PET-OMat-S (machine-learned potential) run on Rb2NiH4 [I4/mmm, No. 139] finished: bulk modulus B = 14 GPa
r²SCAN run on CaLi4As2 [C2/m, No. 12], on the lattice of CaLi4P2 (remark: doubtful) finished: effective mass of electrons = 0.41 m_0
mBEEF run on VSnPtSe6 [Cm], spins ferromagnetic (remark: doubtful: it includes the strain energy of another functional's geometry) finished: ΔHf = -0.39 eV per atom
BEEF-vdW run on CdMn3Se2Te2 [R3m, No. 160], at 2 GPa (remark: not the ground state) finished: calculated VBM–CBM gap = 0.00 eV
HSE run on CsBi4Te6 [C2/m, No. 12], -1% biaxial strain in the (100) plane finished: effective mass of electrons = 0.22 m_0
mBJ run on MgTaVO6 [Cm] (remark: doubtful) finished: effective mass of electrons = 2.77 m_0
HSE run on NaBaVF6 [P312, No. 149], +0.5% biaxial strain in the (0001) plane finished: (0001) out-of-plane strain = -0.610 %
GGA-PBEsol run on Sr3Lu4O9 [R3] finished: hole eff. mass (directional harmonic avg.) = 1.205 m_0